DFT results

DFT (LDA) gives VSn3S8 (P2/m) (+1.5% uniaxial strain along [100]) a density of states within about 0.4 eV of the Fermi level of 0.356 states/eV per atom, a spin polarisation near the Fermi level of 35.89 % and a largest spin moment on one atom of 0.701 μB.
DFT (LDA) predicts that W₂ReO₉ (Cmmm) (remark: doubtful) has a density of states within about 0.4 eV of the Fermi level of 0.140 states/eV per atom.
DFT (LDA) gives TaNb₂Ru₉ (P4/mmm) (-2.4% uniaxial strain along [110], other dimensions held) a density of states within about 0.4 eV of the Fermi level of 1.086 states/eV per atom.
DFT-PBE gives ReMoO6 (Cmmm) (remark: doubtful) a density of states within about 0.4 eV of the Fermi level of 0.223 states/eV per atom.
optB88-vdW gives Ti₅Ga₄ (P6₃/mcm) a density of states within about 0.4 eV of the Fermi level of 1.091 states/eV per atom.
GFN1-xTB (tight binding) predicts that B₂NP (P3m1) (remark: doubtful: it relaxed to a cell whose proportions differ from the given one's by over 8%) has a density of states within about 0.4 eV of the Fermi level of 0.236 states/eV per atom.
DFT (r2SCAN) gives Ta₂NbN₃ (P-62m) a density of states within about 0.4 eV of the Fermi level of 0.064 states/eV per atom.
DFT (LDA) predicts that ScB₅N₆ (P-6m2) (on the lattice of AlB5N6) has a density of states within about 0.4 eV of the Fermi level of 0.084 states/eV per atom.